DFT results

At the r2SCAN meta-GGA level, an In atom (bonded to 5 O; to 4 O without the defect; 3.11 Å from the defect) at an O vacancy (charge +2; the missing O was bonded to 3 In and 1 Zn; nearest metals Zn at 2.1 Å, In at 2.4 Å, In at 2.5 Å, In at 2.6 Å and In at 3.1 Å) in amorphous In-Zn oxide (In:Zn = 5:1) (remark: such values missed their lab check, which had only other elements; a learned potential made the glass) shows a C_Q(¹¹⁵In) of 253 MHz and an EFG tensor asymmetry of 0.63.